DFT results

amorphous InGaZnO4, O atom (bonded to 1 In and 3 Zn; 2.56 Å from the defect) at interstitial H (charge -1; as H on metal; nearest metals Zn at 1.8 Å, Ga at 1.8 Å, In at 2.1 Å, In at 2.7 Å and Zn at 3.1 Å) by r2SCAN (remark: not checked against measurements; a learned potential made the glass; usually not the lowest form at this charge; without the cell's charged background, about 0.2 eV higher per unit of positive charge; with the core hole its sign may differ) -> initial-state ΔBE(O 1s) vs. the O mean in the defect-free film -0.68 eV, O 1s binding energy shift in the initial-state approximation, relative to the same atom without the defect -0.03 eV
isolated slab with 5 metal-atom layers built from bulk ferroelectric Pca21 HfO2 in the (111) orientation, polar axis: c, cell: 1x2 (90 Å²), adsorbates: OH⁻ (positive face) and H⁺ (negative face), pairs per cell: 1 by r2SCAN+rVV10 (remark: not checked against measurements) -> average bond length d_avg of O coordinated to 2 metal atoms at the surface with negative polarization charge 1.99 Å, ⟨q_Bader⟩ of O bound to 2 cations at the P− face -1.26 e, average bond length d_avg of O coordinated to 3 metal atoms at the surface with negative polarization charge 2.13 Å, ⟨q_Bader⟩ of O bound to 3 cations at the P− face -1.33 e, average bond length d_avg of O coordinated to 4 metal atoms at the surface with negative polarization charge 2.18 Å, ⟨q_Bader⟩ of O bound to 4 cations at the P− face -1.33 e
zinc-blende SiC, W_{C} by r2SCAN with HSE06 band edges + a polaron self-interaction correction -> zero-phonon line for hole capture in charge state +1 1.23 eV, reorganization energy for hole capture by the q = +1 defect 0.34 eV, average vibrational quantum for hole capture by a center of charge +1 65 meV, S (Huang–Rhys, lower bound) for h⁺ capture at q = +1 5.3, classical activation energy for non-radiative capture of a hole by the defect with charge +1 0.58 eV, emission bandwidth at 300 K for hole capture by a center of charge +1 0.38 eV
the aqueous cleavage of the Si-N bond of SiF3-N(SiH3)2 (a cluster model of silicon nitride) by water (helped by F⁻), 3 further explicit waters, etchant at 1 mol/L, associative path by LC-ωPBE-D3(BJ)/SMD//B3LYP-D4 (remark: this method missed its lab check; the change with temperature is unreliable; ωB97M-V's Si-N barriers are far below those from measured etch rates) -> log10 of the per-bond transition state theory rate in s⁻¹ at 80 °C in 1 M etchant 2.4
two-atom system of uncharged Zr and La in free space, pair energy minus the sum of the isolated-atom energies, lowest state found by scalar-relativistic CCSD(T) (remark: not checked against measurements) -> interaction energy at a separation of 0.35 Å 8573.1 eV, interaction energy at a separation of 0.4 Å 5890.8 eV, interaction energy at a separation of 0.45 Å 4233.5 eV, interaction energy at a separation of 0.5 Å 3139.9 eV, interaction energy at a separation of 0.6 Å 1796.7 eV, interaction energy at a separation of 0.7 Å 1042.9 eV
two-atom system of uncharged In and Ba in free space, head-on approach along the lowest potential curve found, at the stated c.m. energy by scalar-relativistic ωB97M-V (remark: not checked against measurements) -> minimum internuclear distance at a collision energy of 1000 eV 0.739 Å, minimum internuclear distance at a collision energy of 3000 eV 0.532 Å
two-atom system of uncharged He and Sb in free space, pair energy minus the sum of the isolated-atom energies, lowest state found by scalar-relativistic ωB97M-V (remark: not checked against measurements) -> interaction energy at a separation of 0.35 Å 615.3 eV, interaction energy at a separation of 0.4 Å 437.1 eV, interaction energy at a separation of 0.45 Å 320.1 eV, interaction energy at a separation of 0.5 Å 241.1 eV, interaction energy at a separation of 0.6 Å 145.7 eV, interaction energy at a separation of 0.7 Å 91.73 eV
Ru2Al3 (I4/mmm) by PBEsol (remark: not checked against measurements) -> λ 0.166, transport electron-phonon coupling constant λtr along a 0.154, λtr,c 0.187, Allen-Dynes logarithmic average phonon frequency 23.8 meV
zinc-blende Si0.5Ge0.5, B_{i}, ordered alloy, total magnetic moment 0 μB for q = +1 and 1 μB for q = 0, metastable configuration for q = +1 by DD-r2SCAN + one-dimensional multiphonon theory with HSE06 coupling (remark: one charge is never the lowest (negative U); from an extrapolated curve; such values missed their lab check badly, and real capture can be far faster) -> hole-capture cross section of the 0 charge state at 300 K, direct multiphonon process 1.5e-16 cm²
amorphous Si3N4 surface with 4.3 NH2 and 4.3 NH groups per nm², Si atom (bonded to 4 F, and to N of the surface) of intact adsorbed SiF4, adsorbed at a surface density of 0.86 × 10¹⁴ per cm² by r2SCAN+rVV10 (remark: one small patch, and a learned potential made the glass; the surface is metastable, as it has a lower form; at best metastable, as a reacted form is lower) -> d_min(Si–F) 1.60 Å, max. Si-F bond distance 1.62 Å, adsorbate–surface Si–N bond length 2.02 Å, vertical offset Δz from the highest non-H atom of the pre-adsorption surface 0.3 Å
bare (0001) face of cobalt, reaction Ru(tmm)(CO)3 → C7H5O3Ru* + H* (by C-H scission; Ru(tmm)(CO)3 = tricarbonyl(trimethylenemethane)ruthenium) at a full inhibitor layer of acetic acid (bound by AcOH → C2H3O2* + ½ H2; 6.8 per nm²), slab cell with a surface area of 1.47 nm² by optB88-vdW//r2SCAN+rVV10 (remark: not checked against measurements; the inhibitors move aside, over an unknown barrier) -> ΔE, separated reactants → adsorbed products 2.23 eV
reaction Ru(EtCp)(dmpd)* → Ru(dmpd)* + (EtCp)* on Ru(0001), dmpd: 2,4-dimethylpentadienyl by r2SCAN+rVV10//rev-vdW-DF2 (remark: the same calculation in rev-vdW-DF2 missed its lab check; a lower path, on which other bonds change too, may exist; DFT didn't follow the whole path; the saddle is mainly another motion than the bond's breaking) -> transition-state level on the energy profile, with the gas-phase reactant as zero -0.94 eV
alpha-Al2O3 (R-3c), Mg on Al's site next to a vacancy of O, charge -1, atom: Al with 5 O at 1.88 to 2.08 Å, 1.7 Å from the defect by PBEsol ΔSCF on r2SCAN geometries (remark: such values missed their lab check, which had only other elements) -> Al 2p core-level shift (CLS) referenced to the ideal bulk crystal -0.99 eV
polar orthorhombic (Pca21) HfO2 with Zr on 25% of the cation sites, with the dopants filling adjacent cation planes in turn, normal to the polar phase's c axis, stress-free, Hf24Zr8O64 cell, uniform polarization reversal with the polar and spacer layers swapping roles by r2SCAN+rVV10 (remark: not checked against measurements; another path to the same state is lower) -> switching barrier Eb 93.5 meV per formula unit
reactant complex of the gas-phase abstraction Ru(EtCp)2 + CH3 → Ru(cyclo[C(CHCH3)CHCHCHCH])(EtCp) + CH4, spin multiplicity 2 by r2SCAN-D4//ωB97X-D3(BJ) (remark: not checked against measurements) -> enthalpy at 298 K with respect to the infinitely separated reactants -4.1 kJ/mol
2H-WS2 (P63/mmc) substitutionally doped with arsenic to 3.7×10²⁰ cm⁻³ (1% of the sulfur sites), layered crystal in bulk form, neutral dopant superlattice, r2SCAN+rVV10 cell parameters of the undoped host, SOC excluded by TASK on r2SCAN+rVV10 geometries (remark: the same calculation in HSE06 missed its lab check) -> c-axis optical effective mass of the pure host with the Fermi level rigidly shifted to give the same hole density 0.768 m0, m_opt,⊥c of the pristine host under rigid-band hole doping to the same carrier concentration 0.651 m0
AlN:Sc (50 cat%), layered hexagonal structure with the layers fixed flat, pinned to the wurtzite polymorph's (0001) surface mesh, biaxial in-plane strain of -2%, cation disorder from a single Al24Sc24N48 SQS by r2SCAN+rVV10 -> cell volume divided by the number of cation sites 21.61 Å^3, c-to-a ratio 1.368, σ∥ (mean in-plane stress, tensile positive) -26.6 GPa
GaN, V_{Ga}, charge 0, spin 3/2, about C3v symmetry, nucleus: N with 3 Ga at 1.92 Å, with the most spin, mean of 4 alike by r2SCAN on HSE06 geometries (remark: in a test radical the isotropic part was over 25% off the all-electron value) -> isotropic hyperfine parameter A_iso of ¹⁴N 18.1 MHz, ¹⁴N dipolar HFCC A_dip (A∥ = A_iso + 2A_dip) 10.2 MHz
water-solvated dianion C6H7N3O2²⁻, singlet; ligand, in any protonation state: L-histidinate by ωB97M-V/SMD//B3LYP-D4 with no outer waters -> E_HOMO -7.511 eV, E(LUMO) (may correspond to a diffuse state) 1.220 eV, continuum solvation energy -785.0 kJ/mol, electric dipole moment with respect to the center of mass 5.70 D
gaseous GaMe2(NEtMe), name: (ethylmethylamido)dimethylgallium by PBE0-D3(BJ)//ωB97X-D3(BJ) -> vertical IP 7.66 eV
otherwise bare Si(001)-(2×1) strained +1.5% in plane, reaction BH2* → BH* + H* (decomposition of an adsorbed fragment; the group's H moves to a surface Si atom that is three or more bonds from its site, and its B atom bonds to a surface Si atom that is two bonds from its site) at the two atoms of one dimer (Si-BH2 and Si-H), lateral cell area of 2.44 nm² by r2SCAN+rVV10 (remark: this method missed its lab check on barriers; a bare dimer is flat rather than buckled in some state; a spin crossing wasn't calculated; on this stretched face a flat dimer may be lower; other bonds change too; the surface rearranged as it relaxed) -> activation energy 1.85 eV, reverse activation energy 2.60 eV
La:Hf0.5Zr0.5O2 in the antipolar Pbca phase, 6.25 cation% La, with compensating V_O on 1.56% of O sites, polar-phase (111) in-plane lattice, ε∥ = +2%, this phase in its lowest-energy epitaxial orientation, single quasirandom Hf15Zr15La2O63 supercell by HSE06 on r2SCAN+rVV10 geometries (remark: not checked against measurements) -> theoretical electronic band gap (counting any defect levels) 5.33 eV
a-In–Ga–Zn–O with cation ratio In:Ga:Zn = 3:1:2, In atom (bonded to 4 O at 2.04 to 2.19 Å), non-defective cell, melt-quench realization 5 by LAK on r2SCAN geometries (remark: such values missed their lab check, which had only other elements; a learned potential made the glass) -> quadrupole coupling constant C_Q of ¹¹⁵In 290 MHz
CH3NCCH2(ads) → CH2CNCH2(ads) + H(ads) on Si-terminated NiSi2(111) by rev-vdW-DF2 -> C-H bond length in the transition state (breaking bond) 1.76 Å, rigid-slab imaginary frequency at the first-order saddle point, given as a positive number 603 cm^-1, net Bader charge of the adsorbate at the transition state -2.12 e, ZPE difference between transition state and initial state -0.16 eV